Al2Ga3P2Sb3 (R3m) ([11-20], [1-100] shear strain component = +2.25%) was studied in PBEsol, where its lowest optical phonon at the zone centre (negative if imaginary) equals 34.48 cm⁻¹. stannite-type SnHgCu2Se4 (+1% axial strain in the [110] direction) was studied in r²SCAN, where its lowest optical phonon at the zone centre (negative if imaginary) equals 35.54 cm⁻¹. Within PBEsol, Sn3SeTe2 (Immm) is found to have a lowest optical phonon at the zone centre (negative if imaginary) of -51.22 cm⁻¹. Within PBEsol, Zn3PtMg2 (R-3m) is found to have a lowest optical phonon at the zone centre (negative if imaginary) of 74.08 cm⁻¹. Within r²SCAN, V5Si (Cmmm) is found to have a lowest optical phonon at the zone centre (negative if imaginary) of 145.0 cm⁻¹. Cu2MgSiSe2Te2 (Fmm2) was studied in r²SCAN, where its lowest optical phonon at the zone centre (negative if imaginary) equals 52.31 cm⁻¹. Al2Ir5La (I4/mmm) was studied in HSE06, where its lowest optical phonon at the zone centre (negative if imaginary) equals 71.42 cm⁻¹. BaCa2SeO6 (R-3) was studied in PBE0, where its lowest optical phonon at the zone centre (negative if imaginary) equals 93.07 cm⁻¹.